With WC, we obtain for a thin film exposing the (001) face of gadolinium phosphide (GdP) (thickness of about 8 Å, with substitution of the outermost Gd by Y) a calculated energy band gap of 0.00 eV.
Calculations on a neutral Sc-on-La antisite in ScLaMg6 (P4/mmm) (32-atom supercell) with vdW-DF-cx yield a density of states N(E) averaged over approximately EF ± 0.4 eV of 0.569 states/eV per atom.
Calculations on a thin film exposing the (110) face of RuV (thickness ≈ 8 Å) with PBEsol yield a work function of 4.75 eV.
With BEEF-vdW, we obtain for YLa2O3 (P-3m1) a density of states N(E) averaged over approximately EF ± 0.4 eV of 0.446 states/eV per atom.
Calculations on TiSi (C2/c) with HSE06 yield a compression modulus of 162 GPa.
With PET-OMAD-S (machine-learned potential), we obtain for GaSc8B18 (R-3m) (distant dopant pair) a pair interaction energy (negative = attractive) of 0.118 eV.
Calculations on a Zn-on-In substitution in In2Pd9Sb (P4/mmm) (site fraction 1/8) with PBEsol yield a density of states N(E) averaged over approximately EF ± 0.4 eV of 0.631 states/eV per atom.
Calculations on a (100) slab of Ga2InAs3 (C2) (18.4 Å slab) with r2SCAN yield an electron affinity (EA) of 4.10 eV.
With PET-OMat-S (machine-learned potential), we obtain for Sn4Pb4Se2Te3S3 (Pm) a volume per atom of 31.2 Å3/atom.
With r²SCAN+SOC, we obtain for Sn substituting for In in Co4InSe8 (F-43m) (1 in 4) a density of states N(E) averaged over approximately EF ± 0.4 eV of 0.501 states/eV per atom.
Calculations on Ca4AsP7 (Cm) with HSE06 (remark: doubtful: it includes the strain energy of another functional's geometry) yield a formation energy per atom of -0.75 eV atom⁻¹.
Calculations on a Mg-on-Ag substitution in TiAg3NaTe4 (P-43m) (site fraction 1/12) with r2SCAN yield an a-axis length of 6.604 Å, an avg. dopant–NN distance (4 neighbors) of 2.782 Å and a relative variation of the volume per atom of 0.716 %.